According to LAK on r2SCAN geometries, an O atom (bonded to 1 In, 1 Ga and 1 Zn; 2.63 Å from the defect) at an O vacancy holding two H (charge +2; as one H on metal and a hydroxyl; the missing O was bonded to 1 In, 1 Ga and 2 Zn; nearest metals Ga at 1.7 Å, Zn at 2.1 Å, Zn at 2.3 Å, In at 2.8 Å and Ga at 3.5 Å) in amorphous multicomponent oxide with In, Ga and Zn cations in a mole ratio of 1:3:2 (remark: such values missed their lab check; a learned potential made the glass) has a nuclear quadrupole coupling constant C_Q of ¹⁷O of 4.95 MHz.